First-principles data

DFT (PBEsol) gives the band of the bend of OH bonded to Si (mixed with the Si-O stretch of OH bonded to Si; motion of the slab's own bonds; the 2nd highest in wavenumber of 3 such; one mode per cell) at the reacting site before the step O-H* + O-Si(nPr)Cl2* → (O)2Si(nPr)Cl* + HCl (earlier: Si(nPr)Cl3 binds at O-H and loses Cl as HCl) on amorphous SiO2 with 4.1 OH per nm² (1.5 nm² cell) (remark: not checked against measurements; one small patch, and a learned potential made the glass; rough, from few k-points) an IIR per cell (in-plane, x + y) of 92 km/mol.
rev-vdW-DF2 predicts that the band of the rock of CH3 bonded to N (mixed with the rock of CH3 bonded to C; the lower in wavenumber of 2 such; 6 modes per cell) at the reacting site after the step N-H* + Hf(NEtMe)4 → N-Hf(NEtMe)3* + HNEtMe on Si(100)-(2×1), with one NH2 and one H on each dimer, and every NH2 on the same side of the row (1.2 nm² cell) (remark: not checked against measurements; the product may have lower forms) has an infrared band strength per cell for out-of-plane polarisation of 2.6 km/mol.
HSE06-D3(BJ) predicts that the band of the rock of CH3 bonded to Si (mixed with the antisymmetric Si-C stretch of CH3 bonded to Si; motion of the slab's own bonds; the 3rd highest in wavenumber of 3 such; 2 modes per cell) at the reacting site after the step N-H* + SiMe3(NMe2) → N-SiMe3* + HNMe2 on β-Si3N4(10-10) surface terminated with 4.5 NH2 and 4.5 NH per nm² (computational cell 1.3 nm² in area) (remark: not checked against measurements; the product may have lower forms; less sure, as it couples to atoms that were held) has an infrared band strength per cell for out-of-plane polarisation of 1.1 km/mol.
r²SCAN+rVV10 predicts that the band of the symmetric C-H stretch of CH3 bonded to Al (one mode per cell) at the reacting site after the step O-H* + O-AlMe2* → (O)2AlMe* + CH4 (earlier: AlMe3 monomer binds at O-H and loses Me as CH4) on amorphous InGaZnO4 with 6.9 OH per nm² (1.2 nm² cell) (remark: not checked against measurements; one small patch, and a learned potential made the glass; noisy force constants; the product may have lower forms) has an infrared band strength per cell for out-of-plane polarisation of 2.3 km/mol.
DFT (PBEsol) predicts that the band of the bend of OH bonded to two Hf (the highest in wavenumber of 4 such; one mode per cell) at the reacting site after the step O-H* + HfCl4 → O-HfCl3* + HCl on a-HfO2 terminated by OH at an areal density of 6.7 nm⁻² (computational cell 1.2 nm² in area) (remark: not checked against measurements; one small patch, and a learned potential made the glass; the product may have lower forms) has an infrared band strength per cell for out-of-plane polarisation of 12 km/mol.